formula	system	method	remark	result
Pca2_1 Hf₀.₅Zr₀.₅O₂ (001) slab in vacuum (6 cation layers)	polar axis c, Hf and Zr in alternate planes, 1×2 cell, with 2 × (OH⁻ added on the positive face and H⁺ added on the negative face), doped with 2 Gd for Hf and 1 O vacancy per 53 Å² cell, dopants in the outermost cation layer at the polarization's positive face	one-shot HSE06 on r2SCAN+rVV10 orbitals and geometries	not checked against measurements; includes a lasting rearrangement of the host	solution energy E_sol referenced to C-type Gd₂O₃ and monoclinic HfO₂ -0.347 eV per Gd
free-standing (001) slab of monoclinic (P21/c) HfO₂ with 6 cation layers	2×1 cell, bare, doped with 2 Gd for Hf and 1 O vacancy per 53 Å² cell, dopants in the second cation layer	r2SCAN+rVV10	not checked against measurements; includes a move of the O vacancy to the surface	solution energy E_sol referenced to C-type Gd₂O₃ and monoclinic HfO₂ 0.387 eV per Gd; vacuum-level step change ΔΔE_vac (doped minus undoped, dopant side minus opposite side) -1.11 eV